Calculated properties

We ran SevenNet-0 (machine-learned potential) on BaCaMnZn2As2O2 (I4mm) and found that its volume is 18.9 Å3/atom.
We ran r²SCAN on tetragonal intermetallic Mg2GdAg (I4/mmm) and found that its volume is 22.0 Å3/atom.